With MACE-MPA-0 (machine-learned potential), we obtain for Ti5WNi4 in P4/mmm a lowest zone-center optical phonon frequency (negative if imaginary) of 49.11 cm^-1. Calculations on La3Pd2O7 in I4/mmm with MACE-MPA-0 (machine-learned potential) yield a lowest zone-center optical phonon frequency (negative if imaginary) of -142.6 cm^-1.